Calculated properties

compound & space group & case & functional & remark & result & measured \\
\hline
α-cristobalite silica & - & (0 0 1) facet, 7.0 Å film & PBE+D3(BJ) & - & electron affinity χ 4.6 eV & SiO2 (phase not stated): electron affinity = 0.9 eV \\
NbWSSe3 & P3m1 & - & r2SCAN+D3(BJ) & doubtful & DOS within ~0.4 eV of E$_F$ 0.390 states/eV per atom & - \\